| Formula | Symmetry | Case | Functional | Remark | Substitution energy [eV] |
|---|---|---|---|---|---|
| Pb6S5Se | P-3m1 | Te incorporated on the S sublattice (Te_S) (site 2 of 3), 1 in 15 | N12 | doubtful: it includes the strain energy of another functional's geometry | 0.55 |
| wurtz-stannite Ag2CdGeS4 | - | Mo incorporated on the Ag sublattice (Mo_Ag), 1 in 8 | r2SCAN+D3(BJ) | doubtful: it includes the strain energy of another functional's geometry | 2.23 |
| ordered Sr0.5Ca0.5Si2 | I-4m2 | Mg incorporated on the Ca sublattice (Mg_Ca), 1 in 5 | HSE06 | - | 2.00 |
| δ-FeAl3Si2 | Pbcn | Os incorporated on the Fe sublattice (Os_Fe), 1 in 4 | r2SCAN+rVV10 | - | -0.82 |